Computed values

Formula & System & Method & Remark & Isotropic ⁹⁵Mo hyperfine coupling a [MHz] & Axial ⁹⁵Mo hyperfine coupling b (A∥ = a + 2b) [MHz] \\
\hline
monoclinic Ga$_2$O$_3$ & Mo$_\text{Ga}$, charge +1, spin 1, on the Ga site with 6 O at a mean 2.00 Å, about C1 symmetry, nucleus: Mo with 6 O at 1.94 to 2.11 Å, part of the defect and with the most spin & PBEsol on HSE06 geometries & transition-metal guests' couplings missed their lab check; the orbital term is left out, and may be large & 55.2 & -15.5 \\
4H-SiC & Mo$_\text{Si}$, 4H polytype, charge 0, spin 1, on the quasi-cubic site of Si, about C3v symmetry, nucleus: Mo with 4 C at 2.02 to 2.07 Å, part of the defect and with the most spin & PBEsol on HSE06 geometries & transition-metal guests' couplings missed their lab check; the orbital term is left out, and may be large & 37.5 & -3.52 \\